Simulation summary

Task: estimate the HSE06 result for tetragonal AlAg2BaS4 (I-42m, No. 121).
Answer: N(E) within ~0.2 eV of EF 0.327 states/eV per atom

Q: What does HSE12s give for rhombohedral CdPb3S2Se2 (R3m, No. 160) (-1.5% biaxial strain in the (11-20) plane)?
A: The calculated energy band gap is 0.93 eV.

Task: estimate the PBEsol result for cubic Ru (Fm-3m, No. 225).
Answer: c44 275.9 GPa, ν (Hill average) 0.248, polycrystalline longitudinal sound velocity 7.043 km s⁻¹, vt (polycrystal) 4.074 km s⁻¹ and Debye temperature from elastic wave velocities 567.3 K
In the lab, Ru (P63/mmc) shows a longitudinal speed of sound of 6530 m/s and a Debye temperature of 600 K (0 K). In the lab, Ru (hcp, P63/mmc) shows a Poisson's ratio of 0.25 (298 K, annealed) and a transverse speed of sound of 3740 m/s.

Q: What does LDA give for orthorhombic In2B2As3Sb (Fmm2, No. 42) (at 2 GPa)?
A: The N(E) within ~0.2 eV of EF is 0.056 states/eV per atom.

Q: What does LDA give for tetragonal NiCaO2 (P4/mmm, No. 123) (remark: doubtful)?
A: The Fermi-surface average of vF is 2.262 10⁵ m/s and the largest atomic spin magnetic moment is 0.317 μB.

Q: What does r²SCAN give for Pu4BiN3 (Pm-3m)?
A: The calculated energy band gap is 0.00 eV.

Q: What does r²SCAN give for tetragonal PbRh2Cr (I4/mmm, No. 139)?
A: The magnetic moment per atom is 0.00 Bohr magnetons per atom.

Q: What does HSE06 give for Na2SrBe2F8 (R-3m) (+2.4% shear strain between [11-20] and [1-100])?
A: The calculated Eg^dir is 9.521 eV, the strain-induced change in total energy is -3.947 meV/atom and the shear stress component is 0.362 GPa.

Q: What does r²SCAN give for tetragonal InAuCu2 (P4/mmm, No. 123)?
A: The Debye temperature from elastic wave velocities is 238.3 K.

Task: estimate the PBEsol result for orthorhombic ZnCo (Pmmn, No. 59) (remark: without LO-TO splitting).
Answer: ω_max(Γ) 279 cm^-1

Q: What does AM05 give for cubic LiRb2AsF6 (Fm-3m, No. 225) (-3.6% uniaxial strain along [001])?
A: The cell volume per atom is 15.0 Å³/atom.

Task: estimate the r²SCAN result for Sr2HfPtO6 (C2/m) (at 5 GPa).
Answer: calculated Eg^dir 2.243 eV

Q: What does LDA give for cubic Fe7Rh (Fm-3m, No. 225)?
A: The magnetic moment per atom is 2.11 Bohr magnetons per atom.

Q: What does optB86b-vdW give for tetragonal GaZnPdPt (P4mm, No. 99) (on the lattice of PtPdAgGa)?
A: The calculated energy band gap is 0.00 eV.

Task: estimate the LDA result for CuGeSiP3 (P1) (Cm order with 71% unlike pairs).
Answer: calculated energy band gap 0.00 eV

Q: What does MACE-MPA-0 (machine-learned potential) give for tetragonal Pd6CrHf (P4/mmm, No. 123)?
A: The wavenumber of the lowest-lying optical phonon at the Brillouin zone centre (negative if imaginary) is 96.23 cm^-1.